First-principles data

amorphous In-Ga-Zn oxide (In:Ga:Zn = 1:4:1), Zn atom (bonded to 4 O; to 5 O without the defect; 2.71 Å from the defect) at an O vacancy holding one H (charge +1; as H on metal; the missing O was bonded to 2 Ga and 1 Zn; nearest metals Ga at 1.7 Å, Ga at 2.2 Å, Zn at 2.7 Å, Ga at 2.9 Å and Ga at 3.5 Å) / r²SCAN (remark: not checked against measurements; a learned potential made the glass; without the cell's charged background, about 0.2 eV higher per unit of positive charge; with the core hole its sign may differ) / Zn 1s binding energy shift without final-state effects, relative to the Zn average in the defect-free film 0.60 eV / ΔEB(Zn 1s, initial state) with respect to the same site in the defect-free cell 0.91 eV
SiH3(NMe2) adsorbed on bare monoclinic WO3(001), coverage 0.92 per nm², reacted: its Si on 1 O, rearranged, and in the adsorbate 1 Si-H bond opened and 1 N-H bond formed / rev-vdW-DF2//r²SCAN+rVV10 (remark: not checked against measurements; electrons probably enter the slab's conduction band, so it's sensitive to the cell and method; other products may be lower) / adsorption energy of the reacted state relative to the gas-phase molecule (negative if exothermic) -2.87 eV
a single Y adatom on bare β-Si3N4(0001) / r²SCAN+rVV10 (remark: this method missed its lab check on barriers; the adatom is metastable, as it's lower once it enters or rearranges the surface; it may sink or react before it hops; the surface is metastable, as it has a lower form) / activation energy for adatom hopping along the easiest direction 2.326 eV
amorphous indium gallium zinc oxide with an atomic ratio of In:Ga:Zn = 5:1:3, O atom (bonded to 1 In, 1 Ga and 2 Zn; 3.94 Å from the defect) at interstitial H (charge +1; as a hydroxyl; nearest metals In at 2.6 Å, In at 2.6 Å, In at 2.7 Å, In at 2.7 Å and In at 2.8 Å) / LAK on r²SCAN geometries (remark: such values missed their lab check; a learned potential made the glass) / electric quadrupole coupling constant C_Q of the O-17 nucleus 2.61 MHz